crystal; symmetry; system; functional; result
hexagonal MoReSe₄; P6̄m2, #187; at the lattice parameters of MoReS₄; LDA; density of electronic states g(E) within roughly 0.2 eV on either side of the Fermi level 0.439 states/eV per atom
tetragonal La₂SbO₂; I4/mmm, #139; at the lattice parameters of La₂BiO₂; r2SCAN; density of electronic states g(E) within roughly 0.2 eV on either side of the Fermi level 0.169 states/eV per atom
orthorhombic Fe₃Ni₅; Pmm2, #25; +1% equibiaxial strain in (001); r2SCAN; "density of electronic states g(E) within roughly 0.2 eV on either side of the Fermi level 0.872 states/eV per atom; spin polarization near the Fermi level -69.67 %; largest on-site spin moment 3.002 Bohr magnetons"
tetragonal TaGeSi; I4mm, #107; -; PBEsol; "density of electronic states g(E) within roughly 0.2 eV on either side of the Fermi level 0.284 states/eV per atom; Fermi-surface average of vF 7.624 10⁵ m/s"